DFT results

| Compound | Space group | Theory | Magnetic moment [μB per atom] |
|---|---|---|---|
| CrRu₄Ti₅ | P4/mmm, #123 | DFT (r2SCAN) | 0.14 |
| Co₃RuY₃ | Cmcm, #63 | DFT (r2SCAN) | 0.00 |